Computed values

1. MgZnF4 (magnesium zinc fluoride) (I4_1/a): hybrid DFT (HSE06) calculated minimum direct band gap 7.38 eV